DFT results

LDA predicts that CaFe2OS2 (Pmmn, no. 59) has an electronic DOS in a window of about ±0.4 eV centered on the Fermi energy of 0.871 states/eV per atom, a degree of spin polarisation around E_F of 5.37 % and a largest on-site spin moment of 2.517 μ_B.
LDA gives ordered Zr0.375Hf0.625Si (Pmm2, no. 25) (at p = 2 GPa) an electronic DOS in a window of about ±0.4 eV centered on the Fermi energy of 0.475 states/eV per atom.
PBE+U gives Ag3FeNi4O8 (C2/m, no. 12) a total magnetic moment per atom of 0.13 μB/atom.
WC predicts that InSc2 (P6_3/mmc, no. 194) (under biaxial strain of -3.6% in the (10-10) plane) has an electronic DOS in a window of about ±0.2 eV centered on the Fermi energy of 1.318 states/eV per atom, a strain energy per atom of 25.71 meV/atom and a mean biaxial stress (tension positive) of -5.433 GPa.
GFN1-xTB (tight binding) predicts that anatase TiO2 (I41/amd) (-1.2% biaxial strain in the (001) plane) (remark: doubtful) has a harmonic mean of the directional hole effective masses of 1.256 m0. In the lab, unstrained TiO2 (anatase, I41/amd) shows a hole mass of 0.8 m_e.
MACE-MPA-0 (machine-learned potential) predicts that ordered Hf0.5Ti0.5O2 (Pnc2, no. 30) (under biaxial strain of +2.4% in the (001) plane) has a strain energy per atom of 13.53 meV/atom and a mean biaxial stress (tension positive) of 7.813 GPa.
PBE gives AlAs3Sc2 (P-6m2, no. 187) an electronic DOS in a window of about ±0.2 eV centered on the Fermi energy of 0.195 states/eV per atom.
PBEsol predicts that ordered InP0.5As0.5 (P-4m2, no. 115) (at p = 1 GPa) (remark: without LO-TO splitting) has a highest optical phonon frequency at Γ of 306 cm-1.
PBEsol predicts that AgMo (Cmmm, no. 65) (under biaxial strain of +0.8% in the (001) plane) has an electronic DOS in a window of about ±0.2 eV centered on the Fermi energy of 0.729 states/eV per atom, an average band velocity magnitude at E_F of 5.497 10⁵ m/s, a strain energy per atom of 2.179 meV/atom and a mean biaxial stress (tension positive) of 2.878 GPa.
PBE gives body-centered tetragonal OZn ((001) in-plane biaxial strain of +1%, no out-of-plane cell relaxation) a theoretical energy band gap of 0.70 eV. Experiment gives unstrained OZn (P63mc) a band gap of 3.37 eV (300 K).
PBEsol predicts that CaO9Pb2Zr3 (P4mm, no. 99) ((001) in-plane biaxial strain of -1.5%, no out-of-plane cell relaxation) has a strain energy per atom of 6.590 meV/atom and a mean biaxial stress (tension positive) of -4.957 GPa.
r²SCAN predicts that ordered W0.5Mo0.5O3 (P4/mmm, no. 123) (at p = 5 GPa) has a theoretical energy band gap of 0.21 eV.
PET-MAD-S 1.6 (machine-learned potential) gives ordered Hf2Al0.5Ga0.5 (P4/nbm, no. 125) a formation energy per atom of -0.40 eV/atom.
WC gives CrHfN2 (P-6m2, no. 187) an average band velocity magnitude at E_F of 1.630 10⁵ m/s.
PBEsol predicts that Co3LiO6 (C2/m, no. 12) (under biaxial strain of -1% in the (001) plane) has a theoretical energy band gap of 0.00 eV.
PBE+D3(BJ) predicts that ordered W0.5Mo0.5PCl (P-6m2, no. 187) has an electronic DOS in a window of about ±0.2 eV centered on the Fermi energy of 0.679 states/eV per atom.
r²SCAN predicts that PdSiW (Cm, no. 8) has an atomic volume of 14.5 A^3/atom.
PBE gives ordered Hf0.25Zr0.5Ti0.25O2 (P2, no. 3) a theoretical energy band gap of 3.00 eV.
RPBE gives O3PtZn (Cmcm, no. 63) (at p = 2 GPa) an electron effective mass m* of 0.97 m0.
PBEsol predicts that AsAuO6Sn2 (Pmm2, no. 25) has an atomic volume of 13.1 A^3/atom.
r²SCAN gives NbO4Ti (P-42_1m, no. 113) a total magnetic moment per atom of 0.17 μB/atom.
PBEsol predicts that ordered Ta0.25Nb0.75 (Fm-3m, no. 225) (under biaxial strain of -1% in the (001) plane) has an electronic DOS in a window of about ±0.2 eV centered on the Fermi energy of 1.430 states/eV per atom, an average band velocity magnitude at E_F of 5.383 10⁵ m/s, a strain energy per atom of 3.181 meV/atom and a mean biaxial stress (tension positive) of -2.667 GPa.
PBE+D3(BJ) gives Mo2ReSe8W (P-6m2, no. 187) a length of lattice vector a of 3.270 Å, a lattice constant c of 25.36 Å, a crystal density of 8.443 g/cm3 and an average distance from each atom to its closest neighbor of 2.527 Å.
PET-OMAD-S (machine-learned potential) predicts that Ba3Mo2O7 (I4/mmm, no. 139) (under biaxial strain of -2% in the (110) plane) has an atomic volume of 14.0 A^3/atom.
HSE06@PBE predicts that AlGa5P6 (P3m1, no. 156) has a theoretical min. direct gap of 2.562 eV.
PBEsol predicts that AgCuTa2O6 (R32) (+1% uniaxial strain along [0001]) has a length of lattice vector a of 5.297 Å, a lattice constant c of 14.20 Å, a crystal density of 9.088 g/cm3, an average distance from each atom to its closest neighbor of 2.026 Å, a shortest Ag–neighbor distance in the first coordination shell of 2.254 Å and a longest Ag–X distance (X = first-shell neighbor) of 2.254 Å.
PBE gives N2SiZn (R-3m, no. 166) a harmonic mean of the directional hole effective masses of 0.679 m0, a Voigt–Reuss–Hill shear modulus of 111.6 GPa, a Hill Young's modulus E_H of 288.2 GPa, a c11 of 507.1 GPa and a c12 of 124.0 GPa.
PBE+D4 gives Mg2PCl (P-6m2) (remark: doubtful; without LO-TO splitting) a highest optical phonon frequency at Γ of 354 cm-1.
MACE-MPA-0+D3(BJ) (machine-learned potential) gives ordered In0.6Ga0.2Al0.2Sb (R3m, no. 160) (remark: without LO-TO splitting) a highest optical phonon frequency at Γ of 300 cm-1.
PBE predicts that Li2O8Pd3Te (R-3m, no. 166) has an electronic DOS in a window of about ±0.4 eV centered on the Fermi energy of 0.467 states/eV per atom.
PBE0@PBE predicts that ordered Ge0.5Si2.5N4 (Pm, no. 6) (+1.12% shear, axes [001] and [010]) has a theoretical min. direct gap of 6.375 eV.
PBEsol predicts that Sr2HfMnO6 (P4/mmm) (-2.4% biaxial strain in the (001) plane) (remark: not the ground state) has a lattice strain Δd/d_0 of the (001) planes of 1.190 %.